{"formula": "non-crystalline Ga2O3", "case": "O atom (bonded to 3 Ga; 3.29 Å from the defect) at interstitial H (charge -1; as a hydroxyl; nearest metals Ga at 2.5 Å, Ga at 2.5 Å, Ga at 2.8 Å, Ga at 2.9 Å and Ga at 3.1 Å)", "xc": "DFT-r2SCAN", "remark": "not checked against measurements; a learned potential made the glass; metals trap two of the electrons; without the cell's charged background, about 0.2 eV higher per unit of positive charge; with the core hole its sign may differ", "initial-state O 1s binding-energy shift (relative to its element's mean in the defect-free film) [eV]": -0.29, "initial-state O 1s binding-energy shift (relative to the same atom without the defect) [eV]": -0.07}
{"formula": "luzonite Ga3AlAs4", "sg": "P-43m", "case": "Ru on Al's site, an ordered alloy", "xc": "r²SCAN with HSE06 band edges", "remark": "unreliable, as a larger cell changes the relaxation energy greatly", "relaxation energy (electron capture at charge +1) [eV]": 0.18, "mean phonon energy (electron capture at charge +1) [meV]": 21}
{"formula": "uncovered (111) face of copper", "case": "C atom (in a molecule with no bond to the surface; bonded to H, N and C; one of 2 alike) of intact adsorbed pyrrole, coverage 1.14 per nm²", "xc": "r²SCAN ΔSCF on r²SCAN+rVV10 geometries", "remark": "its lab check passed, but had no case like this; a charge-transfer final state, so the main line may lie higher", "core-level C 1s binding energy (from the Fermi level, calibrated to one measured line) [eV]": 285.36}
{"formula": "β-Si3N4(0001) with NH2 and NH coverages of 6.0 and 6.0 nm⁻²", "case": "band of the rock of NH2 bonded to Si (3 modes per cell) at the reacting site before the step N-H* + SiPh(OMe)3 → N-SiPh(OMe)2* + MeOH, 1.5 nm² cell", "xc": "r²SCAN+rVV10", "remark": "such values missed their lab check in r2SCAN+rVV10", "harmonic wavenumber of the band's lowest mode [cm-1]": 874, "harmonic wavenumber of the band's highest mode [cm-1]": 909}